Compound & System & Method & Remark & Result \\
\hline
amorphous HfO$_{2}$ with 6.7×10¹⁴ OH/cm² & reaction SiMe3(NHSiMe3) → SiMe3* + NHSiMe3* (with one of the surface's OH pulled off it and onto the Si, so that the unit has no bond to the surface; SiMe3(NHSiMe3) = hexamethyldisilazane), lateral cell area 1.19 nm², under 10 Pa of gas & transition-state theory on ωB97M-V//r2SCAN+rVV10 & r2SCAN+rVV10 missed its lab check on sticking probabilities; one patch of a glass that a learned potential made; with estimated vibrations & log10 of the rate constant of the reaction from the adsorbed state in s⁻¹ (250 °C) 0.4 \\
clean (111) surface of copper & reaction [C5H7O2]* + Ru(chd)(CO)3 → [C5H7O2]Ru(chd)(CO)2* + CO (Ru(chd)(CO)3 = tricarbonyl(1,3-cyclohexadiene)ruthenium) at a full inhibitor layer of acetylacetone (enol) (bound by Hacac → C5H7O2* + ½ H2; 2.7 per nm²), less one molecule per cell,, 1.48 nm² surface unit cell & optB88-vdW//r2SCAN+rVV10 & not checked against measurements & reaction energy (from the separated reactants to the adsorbed products) -0.04 eV; reaction energy (from the separated reactants to the separated products) 0.58 eV \\
4H-SiC(0001) with 1 ML of OH (one atop each surface Si) & reaction Mo(PhEt)2 → Mo(PhEt)* + PhEt (Mo(PhEt)2 = bis(ethylbenzene)molybdenum), lateral cell area 0.98 nm², under 10 Pa of gas & transition-state theory on optB88-vdW//r2SCAN+rVV10 & not checked against measurements; on the hexagonally stacked one of this polytype's two terraces; the path was followed in a higher electronic state & Arrhenius activation energy of desorption of the gaseous product (250 °C) 0.77 eV; log10 of the rate constant of desorption of the gaseous product in s⁻¹ (250 °C) 9.8 \\
clean TiC(100) & reaction [C4H9S]* + Ru(tmm)(CO)3 → [C4H9S]Ru(tmm)(CO)2* + CO (Ru(tmm)(CO)3 = tricarbonyl(trimethylenemethane)ruthenium) at a full inhibitor layer of butanethiol (bound by BuSH → C4H9S* + H*; 2.5 per nm²), less one molecule per cell,, lateral cell area 1.21 nm², under 10 Pa of gas & transition-state theory on r2SCAN+rVV10 & not checked against measurements; with estimated vibrations & log10 of the rate constant of desorption of the gaseous product in s⁻¹ (250 °C) 8.6; log10 of the reaction probability per collision (250 °C) -10.2 \\
clean (0001) surface of ruthenium & reaction HfCp(NMe2)3 → Hf(C5H5)(NMe2)2* + NMe2* (HfCp(NMe2)3 = (cyclopentadienyl)tris(dimethylamido)hafnium) at a full inhibitor layer of benzenethiol (bound by PhSH → C6H5S* + ½ H2; 1.9 per nm²), lateral cell area 1.57 nm², under 10 Pa of gas & transition-state theory on optB88-vdW//r2SCAN+rVV10 & not checked against measurements; the inhibitors move aside, over an unknown barrier; the product can fall back, so it assumes a further step that takes 1 s; with estimated vibrations & log10 of the net rate per site in s⁻¹, ignoring competing reactions (150 °C) -20.1; log10 of the net rate per site in s⁻¹, ignoring competing reactions (250 °C) -19.7; log10 of the net rate per site in s⁻¹, ignoring competing reactions (350 °C) -19.8 \\
clean (111) surface of platinum & reaction MoCl5 → MoCl4* + Cl* at a full inhibitor layer of pyridine (bound by pyridine → C5H4N* + ½ H2; 4.2 per nm²), lateral cell area 1.67 nm², under 10 Pa of gas & transition-state theory on optB88-vdW//r2SCAN+rVV10 & not checked against measurements; a product has no bond to the surface, and might desorb; each molecule is taken to wait as the bound ion; the adsorbed precursor is ionized, so this holds only at about one per cell; the product can fall back, so it assumes a further step that takes 1 s; with estimated vibrations & log10 of the net rate per site in s⁻¹, ignoring competing reactions (250 °C) -9.2; log10 of the net rate per site in s⁻¹, ignoring competing reactions (400 °C) -7.3; log10 of the net rate per site in s⁻¹, ignoring competing reactions (550 °C) -6.8 \\
hydroxylated m-ZrO$_{2}$(-111) surface (4.5 bridging OH/nm²) & reaction O-H* + Zr(NMe2)4 → O-Zr(NMe2)3* + HNMe2 (Zr(NMe2)4 = tetrakis(dimethylamido)zirconium) at a full inhibitor layer of aniline (bound by aniline + OH* → C6H6N* + H2O; 2.3 per nm²), less one molecule per cell,, 1.33 nm² surface unit cell & HSE06-D3(BJ)//r2SCAN+rVV10 & not checked against measurements; other bonds change too & transition-state energy (relative to the separated reactants) -2.29 eV; activation barrier (from the adsorbed state) 0.03 eV; shift of the transition-state energy by the inhibitor (inhibited less uninhibited surface, each at its best site) 0.51 eV; reaction energy (from the separated reactants to the adsorbed products) -2.45 eV; reaction energy (from the separated reactants to the separated products) -2.57 eV \\
disordered RuO2 layer on Ru(0001), with 3.8 OH per nm² (a model of ruthenium's native oxide) & reaction [C4H9S]* + Ru(EtCp)2 → EtCp* + [C4H9S]Ru(EtCp) (Ru(EtCp)2 = bis(ethylcyclopentadienyl)ruthenium) at a full inhibitor layer of butanethiol (bound by BuSH + OH* → C4H9S* + H2O; 3.8 per nm²), 1.57 nm² cell, gas at 10 Pa & transition-state theory on optB88-vdW//r2SCAN+rVV10 & not checked against measurements; its electronic state is in doubt; no saddle was found; one patch of a glass that a learned potential made; the products lie above the transition state; with estimated vibrations & log10 of the reaction probability per collision (250 °C) -31.4 \\
clean TiN(100) & reaction GaMe3 → GaMe2* + Me* (GaMe3 = trimethylgallium) at a full inhibitor layer of aniline (bound by aniline → C6H6N* + ½ H2; 4.5 per nm²), less one molecule per cell,, 1.78 nm² surface unit cell & optB88-vdW//r2SCAN+rVV10 & not checked against measurements & reaction energy (from the separated reactants to the adsorbed products) -0.33 eV \\
bare W(110) & HfCl4 adsorbed on a full inhibitor layer of benzoic acid (bound by PhCOOH → C7H5O2* + ½ H2; 2.0 per nm²), less one molecule per cell,, 1.48 nm² cell, gas at 10 Pa & transition-state theory on r2SCAN+rVV10 & not checked against measurements; with estimated vibrations & log10 of the equilibrium fractional coverage by the intact molecule, ignoring reactions (250 °C) 0.0 \\
Si(100)-2×1:H, with a single H on every dimer atom & reaction Si-H* + NiCp2 → Si-Ni(C5H5)* + CpH (NiCp2 = bis(cyclopentadienyl)nickel), lateral cell area 1.18 nm², under 10 Pa of gas & transition-state theory on r2SCAN+rVV10 & this method missed its lab check on sticking probabilities; a spin crossing wasn't calculated; its electronic state is in doubt & log10 of the net rate per site in s⁻¹, ignoring competing reactions (150 °C) -5.2; log10 of the net rate per site in s⁻¹, ignoring competing reactions (250 °C) -4.4; log10 of the net rate per site in s⁻¹, ignoring competing reactions (350 °C) -3.8; log10 of the net rate per site in s⁻¹, ignoring competing reactions (450 °C) -3.3 \\
amorphous Ta2O5 with 4.7 OH per nm², carrying the product of O-H* + Ru(EtCp)(dmpd) → O-Ru(EtCp)* + Hdmpd & reaction Ru(EtCp)* + H2 → RuH* + EtCpH, 1.27 nm² cell & HSE06-D3(BJ)//r2SCAN+rVV10 & not checked against measurements; a bond of the adsorbed molecule is much longer than in the gas; from a constrained structure, not a true saddle; one patch of a glass that a learned potential made; the precursor's own reaction is doubtful; the slab has a lower form & activation barrier (from the adsorbed state) 0.83 eV \\